Si(100)(2×1) with two F atoms per dimer (one on each Si), etch step F2(g) → F (on a further Si and a further Si) + F (on the site's neighbour Si), with the surface's Si-Si parted (the first reaction of F2 near the C-Si back bond of (*Si)2(*SiF)CF; C in place of the reacting Si atom), 1.18 nm² cell by transition-state theory on RPBE//r2SCAN+rVV10 (remark: r2SCAN+rVV10 missed its lab check on barriers; another bond may react more easily) => log10 of the rate of passage through the TS in s⁻¹ per free site from the gas-phase reactant at 1 Torr and 25 °C -3.7, log10 of the rate of passage through the TS in s⁻¹ per free site from the gas-phase reactant at 1 Torr and 250 °C -0.7, log10 of the rate of passage through the TS in s⁻¹ per free site from the gas-phase reactant at 1 Torr and 600 °C 1.0